{"compound": "a-Ga-Zn-O (cation ratio Ga:Zn = 1:1)", "system": "O atom (neighbours Ga at 1.88 Å (which has 3 O), Ga at 1.91 Å (4 O), Zn at 2.11 Å (4 O); 2.83 Å from the defect) at an O vacancy holding one H (charge 0; as H on metal; the missing O was bonded to 1 Ga and 3 Zn; nearest metals Zn at 2.0 Å, Zn at 2.0 Å, Ga at 2.0 Å, Zn at 2.1 Å and Zn at 3.6 Å)", "method": "LAK on r2SCAN geometries", "remark": "a learned potential made the glass; this form is never the stable one in HSE06", "Ns↑ − Ns↓ in the atom's PAW sphere [electrons]": 0.011, "np↑ − np↓ within the atomic PAW sphere [electrons]": 0.090}
{"compound": "gas-phase dissociative ionization e⁻ + BF3(OMe2) → BF3 + Me2O⁺ + 2 e⁻", "method": "ωB97M-V//ωB97X-D3(BJ)", "remark": "not checked against measurements", "0 K thermochemical threshold energy [eV]": 10.33}
{"compound": "reaction Ir(acac)3* → Ir(acac)2* + acac* on Si-terminated IrSi(011) (axes b < a < c)", "system": "acac: acetylacetonate", "method": "rev-vdW-DF2", "remark": "this method missed its lab check; DFT didn't follow the whole path", "energy barrier for the surface reaction from the adsorbed initial state [eV]": 1.18, "apparent activation barrier, referenced to the gas-phase reactant [eV]": -0.79}
{"compound": "low quartz (silicon(IV) oxide)", "system": "Au_Si center, charge 0, spin 1/2, about C1 symmetry, nucleus: O with 1 Si at 1.65 Å and 1 Au at 1.89 Å, 3.69 Å from the atom with the most spin", "method": "r2SCAN on HSE06 geometries", "remark": "the sign means little, as η is near 1", "CQ(¹⁷O) [MHz]": -7.08}